Calculated properties

formula  space group  case  theory  remark  formation energy [eV]
NiIrCa  C2/m, monoclinic  neutral Ni_Ir, 36-atom supercell, referenced to the pure elements  PET-OMat-S (machine-learned potential)  -  0.47
Zn2Au2Mg3  Cmmm, orthorhombic  neutral V_Au, 28-atom supercell, referenced to the pure elements  r2SCAN  -  1.57
AgPdZr  P6_3/mmc, hexagonal  neutral Ag_Pd, 36-atom supercell, referenced to the pure elements  HSE06  doubtful: it includes the strain energy of another functional's geometry  1.67
Cd2OS  Pnma, orthorhombic  neutral V_Cd (4-fold site), 32-atom supercell, referenced to the pure elements  PBEsol  -  3.59